With r²SCAN, we obtain for the recoil ejection of MoH from the surface of initially clean Mo(110) surface with H at a coverage of 14.3 × 10¹⁴ cm⁻² (whole MoH group kicked away from the surface along its normal, ligands shared with neighbours included, 10 Mo-Mo, 2 Mo-H and 2 H-Mo surface bonds, Mo 1.08 Å below the topmost atom, 0.84 nm² slab cell at 0 K) a mean Bader charge of the H bonded to it (before the kick) of -0.41 e and a mean Bader charge of the Mo bonded to it (before the kick) of 0.24 e.